{"compound": "CoNi3Ge2Si2", "space_group": "Amm2", "method": "DFT (r2SCAN)", "a [Å]": 3.190, "b [Å]": 6.376, "lattice parameter c [Å]": 9.458}
{"compound": "Na2AgPO4", "space_group": "I-42m", "system": "(100) face, 12.1 Å thick layer", "method": "HSEsol", "theoretical smallest direct gap [eV]": 2.141}
{"compound": "Y7Ga3N2", "space_group": "P2/m", "system": "tin on the gallium site (16-fold site), 1 of 6 replaced", "method": "DFT (LDA)", "D(E) averaged from about 0.4 eV below to about 0.4 eV above EF [states/eV per atom]": 0.448}
{"compound": "PtSeTe", "space_group": "P21/m", "system": "(010) surface, 5.9 Å film", "method": "mBEEF", "remark": "doubtful: it includes the strain energy of another functional's geometry", "surface energy per unit area [J/m2]": 0.77}